First-principles data

We ran PBEsol+U on AgCuAlInTe4 [I-4] and found that its volume is 30 Å³/atom.
When W5Co [Cmmm] is calculated with DFT-HSE06, the calculated band gap is 0.0 eV.